PBEsol ΔSCF on r2SCAN+rVV10 geometries run on a-Al₂O₃ (7.2 F/nm²), Cl atom (bonded to Al, and to Al of the surface) of intact adsorbed AlMe2Cl, θ = 0.90 nm⁻² (remark: its lab check passed, but had no case like this; one small patch, and a learned potential made the glass; the surface is metastable, as it has a lower form; a bond of the surface opens) finished: Cl 2p3/2 core-level binding energy (CLBE, from the surface's pre-adsorption vacuum level, aligned to one measured peak) = 205.80 eV
r2SCAN + T-matrix and Boltzmann transport run on monoclinic HfO2 (space group P21/c), B on Hf's site, charge -1, B relaxed off the site, like an interstitial beside a vacancy, no free-carrier scattering, 1e20 defects/cm³ (remark: this method missed its lab check on dopants that give free carriers; the host's anharmonic force constants fit less well than usual) finished: mode-averaged phonon scattering rate at 1.5 THz due solely to defect-induced mass disorder = 0.87 ns⁻¹, mode-averaged phonon scattering rate at 2 THz due solely to defect-induced mass disorder = 2.6 ns⁻¹, mode-averaged phonon scattering rate at 3 THz due solely to defect-induced mass disorder = 14 ns⁻¹, mode-averaged phonon scattering rate at 4 THz due solely to defect-induced mass disorder = 39 ns⁻¹, mode-averaged phonon scattering rate at 6 THz due solely to defect-induced mass disorder = 53 ns⁻¹, mode-averaged phonon scattering rate at 8 THz due solely to defect-induced mass disorder = 16 ns⁻¹